DFT results

| formula | space group | case | functional | result |
|---|---|---|---|---|
| PbLu2Te4 | P2/m | temperature: 600, carriers: electrons, doping: 19 | r2SCAN | AMSET-calculated n-type mobility at 600 K along the axis with the second-highest mobility 18 cm² V⁻¹ s⁻¹; ratio of POP to total scattering rate for electrons in the pristine crystal at T = 600 K 97 %; electron POP scattering rate at 600 K (undoped crystal) 221.3 per ps; μ_n from AMSET at 600 K and 10¹⁹ electrons/cm³ 18 cm² V⁻¹ s⁻¹; electrical conductivity at an electron concentration of 10¹⁹ cm⁻³ and 600 K (AMSET) 29 S/cm; (S²σ)_max along the best-performing axis (n-type, T = 600 K, AMSET) 18.0 μW/(cm K²) |
| CoSbS | P213 | temperature: 600, carriers: electrons, doping: 19 | r2SCAN | AMSET-calculated n-type mobility at 600 K along the axis with the second-highest mobility 17 cm² V⁻¹ s⁻¹; ratio of POP to total scattering rate for electrons in the pristine crystal at T = 600 K 92 %; electron POP scattering rate at 600 K (undoped crystal) 41.7 per ps; μ_n from AMSET at 600 K and 10¹⁹ electrons/cm³ 15 cm² V⁻¹ s⁻¹; electrical conductivity at an electron concentration of 10¹⁹ cm⁻³ and 600 K (AMSET) 24 S/cm; (S²σ)_max along the best-performing axis (n-type, T = 600 K, AMSET) 70.9 μW/(cm K²) |
| BaSr2AlO4F | I4/mcm | temperature: 600, carriers: electrons, doping: 19 | r2SCAN | AMSET-calculated n-type mobility at 600 K along the axis with the second-highest mobility 2 cm² V⁻¹ s⁻¹; ratio of POP to total scattering rate for electrons in the pristine crystal at T = 600 K 99 %; electron POP scattering rate at 600 K (undoped crystal) 579.5 per ps; μ_n from AMSET at 600 K and 10¹⁹ electrons/cm³ 3 cm² V⁻¹ s⁻¹; electrical conductivity at an electron concentration of 10¹⁹ cm⁻³ and 600 K (AMSET) 4 S/cm; (S²σ)_max along the best-performing axis (n-type, T = 600 K, AMSET) 4.3 μW/(cm K²) |
| Cu2ZrSe3 | C2/m | temperature: 600, carriers: electrons, doping: 19 | r2SCAN | AMSET-calculated n-type mobility at 600 K along the axis with the second-highest mobility 14 cm² V⁻¹ s⁻¹; ratio of POP to total scattering rate for electrons in the pristine crystal at T = 600 K 96 %; electron POP scattering rate at 600 K (undoped crystal) 104.0 per ps; μ_n from AMSET at 600 K and 10¹⁹ electrons/cm³ 18 cm² V⁻¹ s⁻¹; electrical conductivity at an electron concentration of 10¹⁹ cm⁻³ and 600 K (AMSET) 29 S/cm; (S²σ)_max along the best-performing axis (n-type, T = 600 K, AMSET) 32.1 μW/(cm K²) |
| cinnabar-type HgSe | - | temperature: 600, carriers: electrons, doping: 19 | r2SCAN | AMSET-calculated n-type mobility at 600 K along the axis with the second-highest mobility 20 cm² V⁻¹ s⁻¹; ratio of POP to total scattering rate for electrons in the pristine crystal at T = 600 K 98 %; electron POP scattering rate at 600 K (undoped crystal) 176.1 per ps; μ_n from AMSET at 600 K and 10¹⁹ electrons/cm³ 25 cm² V⁻¹ s⁻¹; electrical conductivity at an electron concentration of 10¹⁹ cm⁻³ and 600 K (AMSET) 40 S/cm; (S²σ)_max along the best-performing axis (n-type, T = 600 K, AMSET) 8.2 μW/(cm K²) |
| CaAg2GeS4 | P-42m | temperature: 600, carriers: electrons, doping: 19 | r2SCAN | AMSET-calculated n-type mobility at 600 K along the axis with the second-highest mobility 31 cm² V⁻¹ s⁻¹; ratio of POP to total scattering rate for electrons in the pristine crystal at T = 600 K 87 %; electron POP scattering rate at 600 K (undoped crystal) 125.3 per ps; μ_n from AMSET at 600 K and 10¹⁹ electrons/cm³ 26 cm² V⁻¹ s⁻¹; electrical conductivity at an electron concentration of 10¹⁹ cm⁻³ and 600 K (AMSET) 42 S/cm; (S²σ)_max along the best-performing axis (n-type, T = 600 K, AMSET) 6.5 μW/(cm K²) |
| Ag2MgSiTe4 | I-4 | temperature: 600, carriers: electrons, doping: 19 | r2SCAN | AMSET-calculated n-type mobility at 600 K along the axis with the second-highest mobility 68 cm² V⁻¹ s⁻¹; ratio of POP to total scattering rate for electrons in the pristine crystal at T = 600 K 88 %; electron POP scattering rate at 600 K (undoped crystal) 65.8 per ps; μ_n from AMSET at 600 K and 10¹⁹ electrons/cm³ 46 cm² V⁻¹ s⁻¹; electrical conductivity at an electron concentration of 10¹⁹ cm⁻³ and 600 K (AMSET) 73 S/cm; electron deformation potential 3.6 eV |
| K2ThS3 | C2/m | temperature: 600, carriers: electrons, doping: 19 | r2SCAN | AMSET-calculated n-type mobility at 600 K along the axis with the second-highest mobility 2 cm² V⁻¹ s⁻¹; ratio of POP to total scattering rate for electrons in the pristine crystal at T = 600 K 98 %; electron POP scattering rate at 600 K (undoped crystal) 567.7 per ps; μ_n from AMSET at 600 K and 10¹⁹ electrons/cm³ 2 cm² V⁻¹ s⁻¹; electrical conductivity at an electron concentration of 10¹⁹ cm⁻³ and 600 K (AMSET) 4 S/cm; (S²σ)_max along the best-performing axis (n-type, T = 600 K, AMSET) 3.5 μW/(cm K²) |
| kesterite Cu2BeSnSe4 | - | temperature: 600, carriers: electrons, doping: 19 | r2SCAN | AMSET-calculated n-type mobility at 600 K along the axis with the second-highest mobility 260 cm² V⁻¹ s⁻¹; ratio of POP to total scattering rate for electrons in the pristine crystal at T = 600 K 91 %; electron POP scattering rate at 600 K (undoped crystal) 28.0 per ps; μ_n from AMSET at 600 K and 10¹⁹ electrons/cm³ 144 cm² V⁻¹ s⁻¹; electrical conductivity at an electron concentration of 10¹⁹ cm⁻³ and 600 K (AMSET) 231 S/cm; (S²σ)_max along the best-performing axis (n-type, T = 600 K, AMSET) 19.3 μW/(cm K²) |
| Ag3TaS4 | P-43m | temperature: 600, carriers: electrons, doping: 19 | r2SCAN | AMSET-calculated n-type mobility at 600 K along the axis with the second-highest mobility 24 cm² V⁻¹ s⁻¹; ratio of POP to total scattering rate for electrons in the pristine crystal at T = 600 K 83 %; electron POP scattering rate at 600 K (undoped crystal) 56.2 per ps; μ_n from AMSET at 600 K and 10¹⁹ electrons/cm³ 11 cm² V⁻¹ s⁻¹; electrical conductivity at an electron concentration of 10¹⁹ cm⁻³ and 600 K (AMSET) 18 S/cm; (S²σ)_max along the best-performing axis (n-type, T = 600 K, AMSET) 5.5 μW/(cm K²) |
| chalcopyrite MgSiAs2 | - | temperature: 600, carriers: electrons, doping: 19 | r2SCAN | AMSET-calculated n-type mobility at 600 K along the axis with the second-highest mobility 112 cm² V⁻¹ s⁻¹; ratio of POP to total scattering rate for electrons in the pristine crystal at T = 600 K 94 %; electron POP scattering rate at 600 K (undoped crystal) 40.0 per ps; μ_n from AMSET at 600 K and 10¹⁹ electrons/cm³ 74 cm² V⁻¹ s⁻¹; electrical conductivity at an electron concentration of 10¹⁹ cm⁻³ and 600 K (AMSET) 118 S/cm; (S²σ)_max along the best-performing axis (n-type, T = 600 K, AMSET) 18.4 μW/(cm K²) |
| sulvanite-type Cu3VSe4 | - | temperature: 600, carriers: electrons, doping: 19 | r2SCAN | AMSET-calculated n-type mobility at 600 K along the axis with the second-highest mobility 10 cm² V⁻¹ s⁻¹; ratio of POP to total scattering rate for electrons in the pristine crystal at T = 600 K 71 %; electron POP scattering rate at 600 K (undoped crystal) 46.3 per ps; μ_n from AMSET at 600 K and 10¹⁹ electrons/cm³ 6 cm² V⁻¹ s⁻¹; electrical conductivity at an electron concentration of 10¹⁹ cm⁻³ and 600 K (AMSET) 10 S/cm; (S²σ)_max along the best-performing axis (n-type, T = 600 K, AMSET) 13.3 μW/(cm K²) |